Simulation summary

* tetragonal beryllium magnesium zinc telluride (BeMg2ZnTe4) (No. 111): r2SCAN hole effective mass (harmonic mean over directions) 0.385 mₑ, highest Γ-point phonon frequency of the simulation cell 396.8 cm⁻¹, BeZn3Te4–BeMg3Te4 mixing energy (P-43m endmembers as reference) 11.88 meV/atom